With r2SCAN+rVV10, we obtain for initially bare α-Al2O3(0001), after adsorbing 2.9 HF per nm² (1.37 nm² cell) a q_Al from Bader analysis before modification, averaged over surface Al that will bond to 1 added F of 2.55 e, a mean Bader charge of surface Al bonded to 1 added F, after modification of 2.59 e, a mean Al–O back-bond length before modification, for back bonds that stay intact, surface Al bonded to 1 of the added F of 1.687 Å and a mean bond distance from surface Al carrying 1 added F to its back-bonded O neighbors, intact bonds, after modification of 1.775 Å. Calculations on initially bare amorphous InGaZnO4, after replacing 3.4 O per nm² by 2 Cl each (1.16 nm² cell) with r2SCAN+rVV10 (remark: a rebuilt layer, which a real surface needn't reach; one patch of a glass that a learned potential made) yield a q_Zn from Bader analysis before modification, averaged over surface Zn that will bond to 1 added Cl of 1.29 e, a mean Bader charge of surface Zn bonded to 1 added Cl, after modification of 1.28 e, a mean Zn–O back-bond length before modification, for back bonds that stay intact, surface Zn bonded to 1 of the added Cl of 1.949 Å and a mean bond distance from surface Zn carrying 1 added Cl to its back-bonded O neighbors, intact bonds, after modification of 1.973 Å. Calculations on Si(111)-H surface with 10.4 nm⁻² of additional adsorbed H on top of one H per top Si atom (surface area of 1.15 nm² per cell) with r2SCAN+rVV10 (remark: a rebuilt layer, which a real surface needn't reach) yield a mean Bader charge before the modification, lifted surface Si bonded to 1 H of the added atoms of 0.33 e, a Bader charge after modification (mean), lifted surface Si bonded to 1 added H of 1.01 e, an avg. d(Si–Si) of intact backbonds before modification (lifted surface Si bound to 1 added H) of 2.346 Å and a mean Si–Si back-bond length after modification (intact bonds, lifted surface Si bound to 1 added H) of 2.337 Å. With r2SCAN+rVV10, we obtain for S-covered RuAl(110) at a coverage of 12.0 S atoms/nm², starting from the clean surface (surface area of 1.00 nm² per cell) (remark: a rebuilt layer, which a real surface needn't reach; r2SCAN+rVV10's magnetism here may be an artefact) a q_Al from Bader analysis before modification, averaged over surface Al that will bond to 1 added S of 1.72 e, a mean Bader charge of surface Al bonded to 1 added S, after modification of 2.16 e, a mean Al–Ru back-bond length before modification, for back bonds that stay intact, surface Al bonded to 1 of the added S of 2.574 Å and a mean bond distance from surface Al carrying 1 added S to its back-bonded Ru neighbors, intact bonds, after modification of 2.581 Å. With r2SCAN+rVV10, we obtain for initially clean a-HfO2 after O → 2 Br exchange at 2.5 O sites per nm² (surface area of 1.20 nm² per cell) (remark: a rebuilt layer, which a real surface needn't reach; one patch of a glass that a learned potential made) a q_Hf from Bader analysis before modification, averaged over surface Hf that will bond to 1 added Br of 2.67 e, a mean Bader charge of surface Hf bonded to 1 added Br, after modification of 2.66 e, a mean Hf–O back-bond length before modification, for back bonds that stay intact, surface Hf bonded to 1 of the added Br of 2.128 Å and a mean bond distance from surface Hf carrying 1 added Br to its back-bonded O neighbors, intact bonds, after modification of 2.104 Å. With r2SCAN+rVV10, we obtain for initially clean anatase TiO2(101) after adsorption of 0.9 HF/nm² (surface area of 1.16 nm² per cell) a q_Ti from Bader analysis before modification, averaged over surface Ti that will bond to 1 added F of 2.29 e, a mean Bader charge of surface Ti bonded to 1 added F, after modification of 2.38 e, a mean Ti–O back-bond length before modification, for back bonds that stay intact, surface Ti bonded to 1 of the added F of 1.912 Å and a mean bond distance from surface Ti carrying 1 added F to its back-bonded O neighbors, intact bonds, after modification of 2.000 Å. With r2SCAN+rVV10, we obtain for initially bare Ge(100), with buckled dimers (p(2×2)), after adsorbing 6.3 Br per nm² (1.28 nm² cell) a q_Ge from Bader analysis before modification, averaged over surface Ge that will bond to 1 added Br of 0.07 e, a mean Bader charge of surface Ge bonded to 1 added Br, after modification of 0.42 e, an avg. Ge-Ge back bond length, surface before modification, intact bonds, surface Ge with 1 added Br of 2.500 Å and an average length of the unbroken Ge–Ge back bonds after surface modification, for surface Ge atoms with 1 added Br attached of 2.471 Å. Calculations on a rearranged form of fluorinated β-Ga2O3(010), with terminal F and bridging F, after adsorbing 5.8 HF per nm² (1.37 nm² cell) with r2SCAN+rVV10 (remark: a rebuilt layer, which a real surface needn't reach) yield a mean Bader charge before the modification, lifted surface O bonded to 2 H of the added atoms of -1.32 e, a Bader charge after modification (mean), lifted surface O bonded to 2 added H of -1.20 e, an average length of the intact O–Ga back bonds before surface modification (lifted surface O bonded to 2 added H) of 1.862 Å and an average length of the remaining back bonds to Ga on the modified surface, for lifted surface O binding 2 added H of 2.013 Å.